Simulation summary

the (11-20) Tl3Br2I surface in P-6m2 (6.8 Å film) was studied in PBEsol, where its ionization potential equals 5.24 eV. VHfZrNbO8 in I-4 was studied in PBE0+D3(BJ)-ATM, where its maximum local spin moment equals 1.517 μB. the (111) antifluorite Li2Se surface (13.7 Å film) was studied in PBEsol+D3(BJ), where its ionization potential equals 4.38 eV. The (11-20) surface of TlIn2P3 in P3m1 (8.4 Å film) was studied in PBEsol, where its electron affinity (EA) equals 4.19 eV. the (110) NaFeF3 surface in Cmcm (12.1 Å film) was studied in PBE (remark: doubtful: differences from other cells or methods may come from unequal k-meshes, smearings or other settings), where its maximum local spin moment equals 3.412 μB. Ta5Nb in P2/m was studied in PET-OMAD-S (machine-learned potential), where its min. optical phonon freq. at Γ (imag. as negative) equals 58.01 cm⁻¹. AcOBr in P4/nmm was studied in r2SCAN, where its average high-frequency dielectric constant equals 4.063, its orientationally averaged refractive index in the long-wavelength limit equals 2.016 and its optical anisotropy Δn (ne − no) equals -0.039. Within PBEsol, ordered Cs0.5K0.5F in P4/mmm is found to have a mean atomic volume of 23.2 Å³ per atom.